Simulation summary

Crystal & Space group & Theory & Remark & Result \\
\hline
Ti(0001) [P6_3/mmc]/BaSnO3(100) [Pm-3m] stack, lattice match 2 & - & r²SCAN+rVV10 & - & shortest distance across the interface 1.86 Å; interface dipole potential 1.23 eV \\
junction between Sr0.5Ca0.5SnO3 and AgTaO3 on SrTiO3(001) & - & a dielectric-dependent hybrid + spin-orbit coupling & - & valence band offset E_v(Sr0.5Ca0.5SnO3) − E_v(AgTaO3) -1.29 eV; calculated E_g(Sr0.5Ca0.5SnO3) 5.00 eV; calculated E_g(AgTaO3) 3.28 eV \\
SnS2(0001) [P-3m1] deposited on Ag2GeS3(100) [Cmc2_1] & - & r²SCAN+rVV10 with HSE06 band edges & - & valence band offset E_v(SnS2) − E_v(Ag2GeS3) -1.19 eV; conduction band offset E_c(SnS2) − E_c(Ag2GeS3) -0.527 eV \\
NbW9(511) surface & Cmmm & DFT (r2SCAN) & - & work function Φ 4.77 eV \\
Fm-3m KBr(100) on F-43m InSb(100) & - & r²SCAN+rVV10 with HSE06 band edges & - & valence band offset E_v(KBr) − E_v(InSb) -3.28 eV; conduction band offset E_c(KBr) − E_c(InSb) 2.02 eV \\
GaN(10-10) [P6_3mc] deposited on ZnSiN2(100) [Pna2_1] & - & r²SCAN+rVV10 with HSE06 band edges & - & valence band offset E_v(GaN) − E_v(ZnSiN2) 0.526 eV; conduction band offset E_c(GaN) − E_c(ZnSiN2) -1.15 eV \\
Pm-3m YMg(100) on Fm-3m SrS(100) & - & r²SCAN+rVV10 with HSE06 band edges & this method failed a lab check: a barrier's change between two metals on one substrate & electron injection barrier 0.225 eV; hole injection barrier 3.19 eV \\
CuAlS2(110) [I-42d]/CdS(11-20) [P6_3mc] stack & - & r²SCAN+rVV10 & - & work per unit area to separate the interface into two free surfaces 0.426 J m-2; shortest distance across the interface 2.29 Å; interface dipole potential 0.510 eV \\
Mo2Ni3P & R-3m & DFT (r2SCAN) & - & shear modulus 140 GPa; Young modulus 358 GPa \\
monolayer SnSe on NbS2 & - & r²SCAN+rVV10 with HSE06 band edges & this method failed a lab check: a barrier's change between two contacts, against spectra & electron injection barrier 1.54 eV; hole injection barrier 0.00588 eV \\
W(110) [Im-3m]/Ti2Se(010) [Pnnm] stack & - & r²SCAN+rVV10 & - & work per unit area to separate the interface into two free surfaces 4.04 J m-2; shortest distance across the interface 2.49 Å; work function of W minus that of Ti2Se 1.20 eV \\
FeCo(110) [Pm-3m]/MgO2H2(0001) [P-3m1] stack & - & r²SCAN+rVV10 & this method failed a lab check: work of separation & work per unit area to separate the interface into two free surfaces 0.428 J m-2 \\
BaS(100) [Fm-3m]/CdS(110) [F-43m] stack & - & r²SCAN+rVV10 & - & work per unit area to separate the interface into two free surfaces 0.484 J m-2; shortest distance across the interface 2.62 Å; interface dipole potential -1.98 eV \\
Fm-3m Au(100) on Fm-3m CaS(100) & - & r²SCAN+rVV10 & - & shortest distance across the interface 2.69 Å; interface dipole potential 1.74 eV \\
PtTeS on Mo0.5W0.5Se2 & - & r²SCAN+rVV10 with HSE06 band edges & unreliable, as it has next to no gap & conduction band offset E_c(PtTeS) − E_c(Mo0.5W0.5Se2) -1.43 eV \\
CaZr0.5Sn0.5O3/CaZrO3 on SrTiO3(001) & - & a dielectric-dependent hybrid + spin-orbit coupling & - & valence band offset E_v(CaZr0.5Sn0.5O3) − E_v(CaZrO3) -0.263 eV; calculated E_g(CaZr0.5Sn0.5O3) 6.87 eV; calculated E_g(CaZrO3) 6.23 eV \\
R-3m RbNdSe2(0001) on R-3c Ga2O3(0001) & - & r²SCAN+rVV10 & - & work per unit area to separate the interface into two free surfaces 0.453 J m-2; shortest distance across the interface 2.58 Å; interface dipole potential -2.99 eV \\
CaF2(110) [Fm-3m] deposited on LaTaO4(100) [P2_1/c] & - & r²SCAN+rVV10 with HSE06 band edges & - & valence band offset E_v(CaF2) − E_v(LaTaO4) -2.48 eV; conduction band offset E_c(CaF2) − E_c(LaTaO4) 2.02 eV \\
Nb2Se(001) [C2/m]/NaCl(100) [Fm-3m] stack & - & r²SCAN+rVV10 & this method failed a lab check: work of separation & work per unit area to separate the interface into two free surfaces 0.365 J m-2 \\
In0.5625Ga0.4375As/In0.1875Al0.75Ga0.0625As0.875Sb0.125 on InP(001) & - & HSE06 + spin-orbit coupling & - & conduction band offset E_c(In0.1875Al0.75Ga0.0625As0.875Sb0.125) − E_c(In0.5625Ga0.4375As) 0.856 eV; valence band offset E_v(In0.5625Ga0.4375As) − E_v(In0.1875Al0.75Ga0.0625As0.875Sb0.125) 0.190 eV; calculated E_g(In0.5625Ga0.4375As) 0.601 eV; calculated E_g(In0.1875Al0.75Ga0.0625As0.875Sb0.125) 1.65 eV \\
CaF2(111) [Fm-3m]/MoS2(0001) [P6_3/mmc] stack & - & r²SCAN+rVV10 & - & work per unit area to separate the interface into two free surfaces 0.248 J m-2; shortest distance across the interface 3.01 Å; interface dipole potential 0.133 eV \\
K2BaCaNb2O8 & P-3m1 & DFT (r2SCAN) & - & ρ 3.93 g/cm³; energy relative to competing phases 27 meV atom⁻¹; cohesive energy per atom 5.85 eV/atom \\
ZrGe2/InAs(110) contact & - & DFT (r2SCAN) & - & interface energy per unit area 0.180 J m-2 \\
junction between In0.5Al0.1875Ga0.3125As and AlAs0.125Sb0.875 on InP(001) & - & HSE06 + spin-orbit coupling & - & conduction band offset E_c(AlAs0.125Sb0.875) − E_c(In0.5Al0.1875Ga0.3125As) 0.716 eV; valence band offset E_v(In0.5Al0.1875Ga0.3125As) − E_v(AlAs0.125Sb0.875) -0.471 eV; calculated E_g(In0.5Al0.1875Ga0.3125As) 0.931 eV; calculated E_g(AlAs0.125Sb0.875) 1.18 eV \\
Zn on ZnS(001) & - & DFT (r2SCAN) & - & interface energy per unit area 0.732 J m-2 \\
W/AlGaAs2(001) contact & - & r²SCAN with HSE06 band edges & this method failed a lab check: a barrier's change between two contacts on one III–V crystal; this method failed a lab check: a barrier's change between two nitrides or other such compounds on Si or Ge & electron injection barrier 0.835 eV; hole injection barrier 0.904 eV \\
junction between In0.125Ga0.875N and Al0.875Ga0.125N on GaN(0001) & - & HSE06 + spin-orbit coupling & this method failed a lab check: barrier for holes & valence band offset E_v(In0.125Ga0.875N) − E_v(Al0.875Ga0.125N) 0.633 eV \\
Fm-3m RbF(100) on P4/nmm LaCuOSe(102) & - & r²SCAN+rVV10 & - & work per unit area to separate the interface into two free surfaces 0.584 J m-2; shortest distance across the interface 2.50 Å; interface dipole potential -2.86 eV \\
Ta2N3F(20-1) surface & P2_1 & DFT (r2SCAN) & - & γ_surf 1.11 J m-2 \\
DyCo2SiB & P4/mmm & DFT (r2SCAN) & 4f moments left out & net magnetization 0.00 Bohr magnetons per atom \\
ZrTa3Re4 & P4/mmm & DFT (r2SCAN) & - & ρ 17.30 g/cm³; energy relative to competing phases 29 meV atom⁻¹; total DOS at the Fermi energy 0.54 per eV per atom \\
La2BiO2(101) [I4/mmm]/Na2Te(110) [Fm-3m] & - & r²SCAN+rVV10 with HSE06 band edges & this method failed a lab check: a barrier's change between two metals on one substrate & electron injection barrier -0.331 eV; hole injection barrier 3.05 eV \\